Simulation summary

formula	system	theory	⁶⁹Ga quadrupole coupling constant [MHz]	site spin magnetisation (Voronoi-cell integration) [electrons]
gallium(III) nitride (GaN)	pair made of a Be-on-Ga substitution and a Ga vacancy defect, charge -1, spin 3/2, about C1 symmetry, nucleus: Ga with 4 N at 1.93 to 1.96 Å, 1.93 Å from the atom with the most spin	PBEsol on HSE06 geometries	-13.4	-0.001